Calculated properties

Within r2SCAN+SOC, La2ScGe2 (Immm, orthorhombic) is found to have a theoretical energy gap of 0.00 eV.